With r2SCAN, we obtain for SmRh3C [Pm-3m] a states at the Fermi level per eV per atom of its element (Sm 5d) of 0.020, a states at the Fermi level per eV per atom of its element (Rh 4d) of 0.14 and a states at the Fermi level per eV per atom of its element (C 2p) of 0.080.
Calculations on CuCaSr₂Ba [P4/mmm] with r2SCAN yield a states at the Fermi level per eV per atom of its element (Ba 5d) of 1.58, a states at the Fermi level per eV per atom of its element (Sr 4d) of 0.82, a states at the Fermi level per eV per atom of its element (Ca 3d) of 0.40 and a states at the Fermi level per eV per atom of its element (Cu 3d) of 0.035.
With r2SCAN, we obtain for La₄CS₃ [P2/c] a states at the Fermi level per eV per atom of its element (La 5d) of 0.58, a states at the Fermi level per eV per atom of its element (La 4f) of 0.097, a states at the Fermi level per eV per atom of its element (C 2p) of 0.11 and a states at the Fermi level per eV per atom of its element (S 3p) of 0.053.
Calculations on IrVSi [P-6m2] with r2SCAN yield a states at the Fermi level per eV per atom of its element (V 3d) of 1.24, a states at the Fermi level per eV per atom of its element (Ir 5d) of 0.34 and a states at the Fermi level per eV per atom of its element (Si 3p) of 0.20.
With r2SCAN, we obtain for Pd2Au3Sn2 [C2/m] a states at the Fermi level per eV per atom of its element (Pd 4d) of 0.21, a states at the Fermi level per eV per atom of its element (Au 5d) of 0.088, a states at the Fermi level per eV per atom of its element (Sn 5s) of 0.13 and a states at the Fermi level per eV per atom of its element (Sn 5p) of 0.36.
Calculations on Sn₂Pd₉Ta [P4/mmm] with r2SCAN yield a states at the Fermi level per eV per atom of its element (Ta 5d) of 0.45, a states at the Fermi level per eV per atom of its element (Pd 4d) of 0.17, a states at the Fermi level per eV per atom of its element (Sn 5s) of 0.006 and a states at the Fermi level per eV per atom of its element (Sn 5p) of 0.45.
Calculations on Ag₅LaSr₄ [P4/mmm] with r2SCAN yield a states at the Fermi level per eV per atom of its element (Sr 4d) of 1.09, a states at the Fermi level per eV per atom of its element (La 5d) of 1.34, a states at the Fermi level per eV per atom of its element (La 4f) of 0.16 and a states at the Fermi level per eV per atom of its element (Ag 4d) of 0.047.
Calculations on In₄La₃ [Cmcm] with r2SCAN yield a states at the Fermi level per eV per atom of its element (La 5d) of 0.78, a states at the Fermi level per eV per atom of its element (La 4f) of 0.065, a states at the Fermi level per eV per atom of its element (In 5s) of 0.032 and a states at the Fermi level per eV per atom of its element (In 5p) of 0.33.
With r2SCAN, we obtain for FeCrSb [F-43m] a states at the Fermi level per eV per atom of its element (Cr 3d) of 0.52, a states at the Fermi level per eV per atom of its element (Fe 3d) of 1.00, a states at the Fermi level per eV per atom of its element (Sb 5s) of 0.015 and a states at the Fermi level per eV per atom of its element (Sb 5p) of 0.17.
Calculations on Pd2In2Al [P-3m1] with r2SCAN yield a states at the Fermi level per eV per atom of its element (Pd 4d) of 0.15, a states at the Fermi level per eV per atom of its element (In 5s) of 0.038, a states at the Fermi level per eV per atom of its element (In 5p) of 0.22 and a states at the Fermi level per eV per atom of its element (Al 3p) of 0.25.
Calculations on Rh₂Ni₆Co [C2/m] with r2SCAN yield a states at the Fermi level per eV per atom of its element (Co 3d) of 1.00, a states at the Fermi level per eV per atom of its element (Ni 3d) of 0.99 and a states at the Fermi level per eV per atom of its element (Rh 4d) of 1.00.
Calculations on IrMoSi [Pnma] with r2SCAN yield a states at the Fermi level per eV per atom of its element (Mo 4d) of 0.52, a states at the Fermi level per eV per atom of its element (Ir 5d) of 0.19 and a states at the Fermi level per eV per atom of its element (Si 3p) of 0.045.